Computed values

MgO in Fm-3m, Ga on Mg's site next to a vacancy of O, in its lowest form at each charge by HSE06 (remark: not checked against measurements) => E(0/+1) - E_VBM 5.53 eV, pressure coefficient of ε(+1/0) − E_V 37 meV/GPa, pressure coefficient of the energy separation from the (+1/0) level up to the CBM 28 meV/GPa
clean AlN(000-1)-2×2 with Al adatoms, reaction GaH(g) → GaH* (adsorption of a growth species), 1.00 nm² cell by r2SCAN+rVV10 (remark: not checked against measurements; a bond of the slab itself opens) => E_ad (< 0 for a bound adsorbate) -2.43 eV
gas-phase abstraction Rh(acac)(cod) + CH3 → Rh(CH3C(O)CHC(CH2)O)(cod) + CH4, acac: acetylacetonate, cod: 1,5-cyclooctadiene by r2SCAN-D4//ωB97X-D3(BJ) (remark: the same calculation in ωB97M-V missed its lab check on transition metals' reaction enthalpies) => ΔH of reaction at 298 K -49.1 kJ mol⁻¹
the reaction CHOH* → HCO* + H* on Si-terminated ZrSi2(021) (axes c < a < b) by rev-vdW-DF2 (remark: not checked against measurements) => reaction energy with each species adsorbed separately -0.68 eV